Simulation summary

Crystal, Symmetry, Case, experiment, Theory, Remark, Result
orthorhombic Ga3 P1 Sb2, #44, -, -, PBE, -, mean atomic volume 26.6 Å^3/atom
trigonal Pd1 Se1 Te1, #156, -, -, PBEsol, -, unit-cell parameter a 3.907 Å; length of lattice vector c 4.865 Å; density 8.079 g/cm3; average distance from each atom to its closest neighbor 2.604 Å; minimum distance between any two atoms 2.572 Å
trigonal Mg2 S3 Se3 Sn1 Zn3(10-10), #157, 12.1 Å thick film, -, HSE06@PBE, -, valence band maximum below the vacuum level 5.41 eV
hexagonal Mo1 N1, #194, -, -, vdW-DF-cx, -, DOS near EF (about ±0.2 eV) 0.392 states/eV per atom
C40 TaSi2(0001), #181, 13.1 Å thick film, -, PBE, doubtful: it includes the strain energy of another functional's geometry, surface energy σ 2.30 J m⁻²
cubic B12 Gd1, #225, -, -, SevenNet-0 (machine-learned potential), -, mean atomic volume 8.2 Å^3/atom
trigonal Co1 Pd1, #164, -, "Co1 Pd1 (Fm-3m): saturation moment per atom = 1.16 μB (extrapolated to 0 K and infinite field, magnetic induction)", r2SCAN, -, magnetic moment 1.13 μ_B/atom
InAl2GaAsPSb2, Cm, -, -, SevenNet-l3i5 (machine-learned potential), -, mean atomic volume 27.4 Å^3/atom